rVV10 predicts that a neutral As-on-Cu antisite (As_Cu) in UCu2As2 in P-3m1, No. 164 (30-atom cell) has a density of states N(E) averaged over approximately E_F ± 0.4 eV of 0.831 states/eV per atom, an electron spin polarization in an energy window around E_F of 76.69 %, a total spin magnetic moment of the cell of 12.01 μ_B and a maximum site-projected spin moment of 1.817 μ_B.
LDA gives a vanadium-on-Mo substitution in Ta3MoAsP3 in Amm2, No. 38 (25% V) a density of states N(E) averaged over approximately E_F ± 0.4 eV of 0.315 states/eV per atom.